Calculated properties

According to HSE06, the S_Te defect (site 1 of 4) in Cd₆HgSe₃Te₄ (Imm2, orthorhombic) (1 of 8 replaced) (remark: doubtful: it includes the strain energy of another functional's geometry) has a substitution energy of -0.25 eV.
According to r²SCAN+rVV10, a (110) slab of Fe₂Nb₂O₇ (C2/m, monoclinic) (10.0 Å thick) has a γ_surf of 0.44 J m-2.
According to r²SCAN, YSnSi (Fdd2, orthorhombic) has a mean density of states in a window of roughly ±0.4 eV centred on EF of 0.378 states/eV per atom.
At the BEEF-vdW level, a neutral Mg-on-Sn antisite (site 3 of 3) in MgLa2Pt3Sn4 (P-4m2) (30-atom cell, from the pure elements) (remark: doubtful: it includes the strain energy of another functional's geometry) shows a formation enthalpy of 0.88 eV.
At the LDA level, NiAs-type MgTe (P63/mmc) shows a calculated largest Eg near the Fermi energy of 0.754 eV and a calculated energy separation between the highest filled and lowest empty states of 0.754 eV. Experimentally, MgTe (zincblende, F-43m) has a band gap of 3.4 eV (direct, low temperature).
At the HSE12s level, a (110) slab of WPd₂Ag (P4/mmm, tetragonal) (7.9 Å thick) (remark: doubtful: it includes the strain energy of another functional's geometry) shows a γ_surf of 1.69 J m-2.
According to r²SCAN+rVV10, a (10-10) slab of IrCo₂NiGa₄ (R-3m, rhombohedral) (4.7 Å thick) has a calculated electronic band gap of 0.00 eV.
At the HSE06 level, the neutral V_Sc defect in YScRhPt (P4mm, tetragonal) (cell size N_atoms = 32) shows a mean density of states in a window of roughly ±0.4 eV centred on EF of 0.399 states/eV per atom.
At the SevenNet-0 (machine-learned potential) level, Zr₃Al₂O (P4₁32, cubic) shows a cell volume per atom of 16.8 Å3/atom.
At the r²SCAN+rVV10 level, YTi2Pd9 (P4/mmm) shows a mean density of states in a window of roughly ±0.4 eV centred on EF of 0.275 states/eV per atom.
At the PBEsol+DMFT level, a two-dimensional structure of VOF₃ (Cmc2₁, orthorhombic) (thickness 1 layer) shows a largest long-lived d-shell local moment in the paramagnetic state of 0.000 μB and a largest instantaneous d-shell magnetic moment of 1.385 μB.
At the PET-OMat-S+D3(BJ) (machine-learned potential) level, a two-dimensional structure of ordered MoS₁.₅Se₀.₅ (Pmc2₁, orthorhombic) (4-layer) shows a cleavage energy Ecl of 0.55 J m-2.
At the LDA level, the neutral V_La defect (next to 8 La and 4 Mg) in MgLa₂Y (P4mm, tetragonal) (32-atom cell, chemical potentials of the pure elements) (remark: doubtful: it includes the strain energy of another functional's geometry) shows a formation enthalpy of 1.83 eV.
At the r²SCAN level, TiRhCu₄ (F-43m, cubic) shows a mean density of states in a window of roughly ±0.4 eV centred on EF of 0.618 states/eV per atom.
At the HSE12s level, a film, in (001) orientation, of RhPtPd₄ (thickness: approx. 13 Å, indexing: ordered cell) shows a mean density of states in a window of roughly ±0.2 eV centred on EF of 1.086 states/eV per atom.
According to r²SCAN, a (010) slab of Sr₂Ag₂Ge (C2/c, monoclinic) (11.9 Å thick) has a WF of 2.98 eV.
According to r²SCAN-L, the Pt_Pd defect in Pd₂Cu₂Sn (C2/m, monoclinic) (1 of 12 replaced) has a mean density of states in a window of roughly ±0.4 eV centred on EF of 0.371 states/eV per atom.
According to r²SCAN, the Ga_Ti defect in ordered PbZr₀.₅Ti₀.₅O₃ (R3m, rhombohedral) (1 of 4 replaced) has a length of lattice vector a of 5.725 Å, a unit cell dimension c of 14.23 Å, a mean distance between the dopant and its 6 nearest neighbours of 2.001 Å and a per-atom volume change ΔV/V0 of -0.422 %.
At the PET-OMat-S (machine-learned potential) level, Zr₂NbCN₂ (P-3m1, trigonal) shows a lowest optical phonon frequency at Γ (imaginary shown as negative) of 128.5 1/cm.
At the WC level, a (001) slab of Ta₂W₃Si₁₀ (C2/m, monoclinic) (10.2 Å thick) shows a mean density of states in a window of roughly ±0.2 eV centred on EF of 0.394 states/eV per atom.
According to optB88-vdW, PtTa2Te5Se (Cm) (remark: doubtful: it includes the strain energy of another functional's geometry) has an E_mix (ref. PtTa₂Se₆ and PtTa₂Te₆, both C2/m) of 1.627 meV per atom.
At the PBEsol+D3(BJ) level, Al4GaNP4 (Imm2) (remark: doubtful: it includes the strain energy of another functional's geometry) shows an E_mix (ref. Ga₅NP₄ and Al₅NP₄, both Imm2) of 22.06 meV per atom.
At the PET-OMat-S (machine-learned potential) level, SrPdAgAs₂ (P4/nmm, tetragonal) shows an arithmetic mean of the Voigt and Reuss shear moduli of 25.56 GPa, a Hill-averaged Young's modulus of 68.68 GPa, an elastic stiffness c11 of 108.6 GPa, an elastic stiffness c12 of 47.51 GPa, an elastic stiffness c13 of 59.71 GPa and an elastic stiffness c33 of 107.6 GPa.
According to LDA, a (311) slab of bcc Au (12.2 Å thick) has a WF of 5.64 eV. As measured, Au (phase not stated) has a work function of 4.89 eV (average over surfaces).